Computed values

gas-phase dissociation InMe3(OMe2) → InMe2(OMe2) + CH3 | PBE0-D3(BJ)//ωB97X-D3(BJ) (remark: not checked against measurements) | bond dissociation energy at 0 K: 2.71 eV
dissociation of gaseous CH2=CF into C2HF and H, parent molecule: 1-fluorovinyl radical | B2GP-PLYP-D3(BJ)//ωB97X-D3(BJ) (remark: not checked against measurements) | bond dissociation energy at 0 K: 2.10 eV